crystal & space group & method & wavelength (dip in reflectance) [nm] & reflectance (dip in reflectance) [%] \\
\hline
Al$_2$BLaOs$_2$ & #123 & r²SCAN & 410 & 33 \\
AsNi$_2$Te & #187 & r²SCAN & 410 & 33 \\
CrRh$_8$ & #139 & r²SCAN & 480 & 73 \\
Ni4AgZn5 & P4/mmm & r²SCAN & 400 & 35 \\